Computed values

trigonal Mn2GeI6 (#162), ultrathin sheet, 1L / rVV10 (remark: not the ground state) / formation enthalpy -0.63 eV/atom
orthorhombic tantalum niobium oxide TaNbO5 (#26) / r²SCAN / formation enthalpy -2.93 eV/atom
orthorhombic ordered ZrPtSi0.5Ge0.5 (#31) / LDA (remark: doubtful: it includes the strain energy of another functional's geometry) / formation enthalpy -1.14 eV/atom
orthorhombic Zr-Nb-Rh compound Zr6NbRh5 (#71) / r²SCAN / formation enthalpy -0.70 eV/atom
HfCu4Zn4 (I4/mmm) / LDA (remark: doubtful: it includes the strain energy of another functional's geometry) / formation enthalpy -0.06 eV/atom
hexagonal Mg-Ga compound Mg2Ga (#194) / vdW-DF2 / formation enthalpy -0.04 eV/atom; vs measured: Mg2Ga (P-62c): formation enthalpy -27.2 kJ/mol (derived from measured fusion and liquid mixing enthalpies, fusion and mixing calorimetry)
ZrTi3Mn2 (P4/mmm) / HSE / formation enthalpy 0.33 eV/atom
orthorhombic ordered Sn2CdTe2.5S0.5 (#65) / GGA-PBEsol / formation enthalpy -0.28 eV/atom
trigonal KCaSbI6 (#149) / HSE / formation enthalpy -1.20 eV/atom
ZrIr6Al5 (Cmmm) / GGA-PBEsol / formation enthalpy -0.91 eV/atom
monoclinic indium zirconium chloride In2ZrCl6 (#12) / PET-MAD-S 1.6 (machine-learned potential) (remark: doubtful) / formation enthalpy -1.66 eV/atom
triclinic Na2Te2AsPO10 (#1) / r²SCAN / formation enthalpy -1.74 eV/atom
trigonal ordered WS0.5Te1.5 (#164) / r2SCAN+rVV10 / formation enthalpy -0.25 eV/atom
rhombohedral lithium hafnium chloride (#148) / PET-MAD-S 1.6 (machine-learned potential) (remark: doubtful: it includes the strain energy of another functional's geometry) / formation enthalpy -2.13 eV/atom
orthorhombic PbSn2S2Se (#36) / PET-MAD-S 1.6 (machine-learned potential) / formation enthalpy -0.52 eV/atom
triclinic ZnAlGaSeTe3 (#1) / vdW-DF2 / formation enthalpy -0.58 eV/atom
monoclinic ordered BiSbS0.5Te2.5 (#10) / PET-OMAD-S+D3(BJ) (machine-learned potential) / formation enthalpy -0.21 eV/atom
tetragonal Ta-Nb compound Ta2Nb (#139) / vdW-DF-cx (remark: doubtful: it includes the strain energy of another functional's geometry) / formation enthalpy 0.00 eV/atom
rhombohedral ordered In0.4Ga0.6P0.2Sb0.8 (#160) / r²SCAN / formation enthalpy -0.20 eV/atom
Cs2AsP2 (C2/m) / AM05 / formation enthalpy -0.44 eV/atom
monoclinic ordered Sn0.5Ge0.5SSe (#11) / LDA (remark: doubtful: it includes the strain energy of another functional's geometry) / formation enthalpy -0.29 eV/atom
TiTaMo4 (Cmmm) / r²SCAN / formation enthalpy -0.18 eV/atom
tetragonal La2Cr2CSi2 (#139) / GGA-PBEsol / formation enthalpy -0.48 eV/atom
hexagonal hafnium platinum germanide HfPtGe (#189) / r2SCAN-L (remark: doubtful: it includes the strain energy of another functional's geometry) / formation enthalpy -0.81 eV/atom